{"compound": "antipolar orthorhombic (Pbca) Hf₀.₅Zr₀.₅O₂ doped with 6.25 cat.% Ce", "system": "in-plane cell vectors of the polar phase's (001) plane scaled by +1% biaxial strain, own orientation of lowest energy, one special quasi-random Hf₁₅Zr₁₅Ce₂O₆₄ cell", "method": "r²SCAN+rVV10", "Q_Bader(Ce), mean [e]": 2.41, "Q_Bader(Hf), mean [e]": 2.73, "Q_Bader(Zr), mean [e]": 2.69, "Q_Bader(O), mean [e]": -1.35}
{"compound": "Pca2₁ HfO₂ with 6.25% Ce on the cation sites", "system": "film orientation (001), +2% biaxial strain, Hf₃₀Ce₂O₆₄ simulation cell, one quasi-random structure", "method": "r²SCAN+rVV10", "Q_Bader(Ce), mean [e]": 2.42, "Q_Bader(Hf), mean [e]": 2.73, "Q_Bader(O), mean [e]": -1.36}